Simulation summary

r²SCAN predicts that RbCu3O4 (P4/mmm) has an E$_{f}$ of -0.91 eV/atom.
PBEsol+DMFT at 600 K, paramagnetic gives TiBr$_{2}$Cl (#63) (double counting: following, kelvin: 600) an E$_{g}$ (DMFT, paramagnetic) of 0.0 eV, a maximum persistent local magnetic moment along one axis in the paramagnetic state (DMFT) of 1.0 μ_B and a maximum instantaneous local moment along a single axis (DMFT) of 1.42 μ_B.
GGA-PBEsol gives LaRuP (#194) an E$_{f}$ of -0.95 eV/atom.
r²SCAN predicts that CaRu$_{2}$B$_{2}$ (#70) has a compression modulus of 162 GPa.
HSE06 predicts that tetragonal K2 N1 O3 Rb1 (I4cm) has a computed band gap of 1.17 eV.
r²SCAN predicts that PtAuF$_{6}$ (#15) has a cell volume per atom of 14.2 Å^3/atom.
r²SCAN gives LiBrF$_{4}$ (#84) a net magnetic moment μ of 0.00 Bohr magnetons per atom.
r²SCAN predicts that IrPSe (Pca21) has a compression modulus of 183 GPa.